First-principles data

Q: What does DFT-PBEsol give for the (010) surface of MgZn3O4 (space group Cm) (6.5 Å film)?
A: The mean nearest-neighbour (NN) spacing is 1.905 angstrom, the height difference between the highest and lowest nuclei in the film is 5.003 angstrom and the min. internuclear distance is 1.863 angstrom.

Task: estimate the DFT-PBEsol result for a (0001) surface slab of bismuth (about 8 Å thick, with In for the outermost Bi) (remark: doubtful).
Answer: mean nearest-neighbour (NN) spacing 2.859 angstrom, out-of-plane distance between the outermost atoms 4.856 angstrom and d_NN between a substituted site and the rest of the film 2.859 angstrom

Q: What does DFT-PBEsol give for a (001) surface slab of Ag2Au3 (about 7 Å thick ({110} on the underlying cubic axes), with Zn for the outermost Ag)?
A: The mean nearest-neighbour (NN) spacing is 2.616 angstrom, the out-of-plane distance between the outermost atoms is 5.198 angstrom and the d_NN between a substituted site and the rest of the film is 2.599 angstrom.

Q: What does DFT-PBEsol give for the (001) surface of MgMnGe (space group P4/nmm) (6.4 Å film)?
A: The mean nearest-neighbour (NN) spacing is 2.571 angstrom, the height difference between the highest and lowest nuclei in the film is 4.145 angstrom and the min. internuclear distance is 2.481 angstrom.

Task: estimate the DFT-PBEsol result for C40 niobium disilicide(0001) surface (10.9 Å film).
Answer: mean nearest-neighbour (NN) spacing 2.573 angstrom, height difference between the highest and lowest nuclei in the film 8.834 angstrom and min. internuclear distance 2.543 angstrom

Task: estimate the DFT-PBE result for the (100) surface of Fe2Co (space group Fmmm) (5.7 Å film).
Answer: mean nearest-neighbour (NN) spacing 2.360 angstrom, height difference between the highest and lowest nuclei in the film 4.186 angstrom and min. internuclear distance 2.355 angstrom

Task: estimate the DFT-PBE result for the (010) surface of IrNiSi2 (space group Pmc21) (17.9 Å film).
Answer: mean nearest-neighbour (NN) spacing 2.334 angstrom, height difference between the highest and lowest nuclei in the film 16.81 angstrom and min. internuclear distance 2.312 angstrom

Task: estimate the DFT-PBEsol result for MoW3(010) surface (space group P2_1/m) (4.4 Å film).
Answer: mean nearest-neighbour (NN) spacing 2.579 angstrom, height difference between the highest and lowest nuclei in the film 2.053 angstrom and min. internuclear distance 2.578 angstrom

Q: What does PBE+D3(BJ) give for a two-dimensional (2D) nanosheet of CuSr2O2I2 (space group I4/mmm) (1 layer)?
A: The mean nearest-neighbour (NN) spacing is 2.566 angstrom, the out-of-plane distance between the outermost atoms is 6.836 angstrom and the lattice constant a is 4.029 angstrom.

Task: estimate the rVV10 result for a two-dimensional (2D) nanosheet of MoWO6 (space group Pm) (1 layer).
Answer: mean nearest-neighbour (NN) spacing 1.791 angstrom, out-of-plane distance between the outermost atoms 6.443 angstrom, lattice constant a 3.732 angstrom and unit cell dimension b 3.855 angstrom

Task: estimate the DFT-PBE result for a (100) film of WRuO4 (about 10 Å thick ({110} on the underlying tetragonal axes), with Se for the outermost O).
Answer: mean nearest-neighbour (NN) spacing 1.999 angstrom, out-of-plane distance between the outermost atoms 11.17 angstrom and d_NN between a substituted site and the rest of the film 2.377 angstrom

Task: estimate the DFT-PBEsol result for rhodium germanide(001) surface (space group Pnma) (6.5 Å film).
Answer: mean nearest-neighbour (NN) spacing 2.434 angstrom, height difference between the highest and lowest nuclei in the film 5.517 angstrom and min. internuclear distance 2.432 angstrom

Q: What does DFT-PBE give for the (11-20) surface of MgCd2Te3 (space group P3m1) (9.3 Å film)?
A: The mean nearest-neighbour (NN) spacing is 2.788 angstrom, the height difference between the highest and lowest nuclei in the film is 7.477 angstrom and the min. internuclear distance is 2.761 angstrom.

Q: What does DFT-PBE give for SnTiSr2O6(100) surface (space group I4/m) (8.5 Å film)?
A: The mean nearest-neighbour (NN) spacing is 2.053 angstrom, the height difference between the highest and lowest nuclei in the film is 7.890 angstrom and the min. internuclear distance is 1.760 angstrom.

Task: estimate the DFT-PBEsol result for a (100) surface slab of tricopper silicide (about 7 Å thick, with Au for the outermost Cu).
Answer: mean nearest-neighbour (NN) spacing 2.496 angstrom, out-of-plane distance between the outermost atoms 6.520 angstrom and d_NN between a substituted site and the rest of the film 2.432 angstrom

Q: What does DFT-PBEsol give for AlGaLi2O4(010) surface (space group C2/m) (7.1 Å film)?
A: The mean nearest-neighbour (NN) spacing is 1.892 angstrom, the height difference between the highest and lowest nuclei in the film is 5.822 angstrom and the min. internuclear distance is 1.751 angstrom.